First-principles data

The band of the O-H stretch of weakly hydrogen-bonded OH bonded to Si (one mode per cell) at the reacting site after the step O-H* + Hf(MeCp)2Me(OMe) → O-Hf(MeCp)Me(OMe)* + MeCpH on α-cristobalite SiO2(101) with 4.9 single silanols per nm² (1.6 nm² cell) was studied in r²SCAN+rVV10 (remark: such values missed their lab check in r2SCAN+rVV10; the product may have lower forms), where its harmonic vibrational frequency equals 3736 1/cm and its harmonic wavenumber ν̃ of the deuterated analogue (D instead of H) equals 2722 1/cm.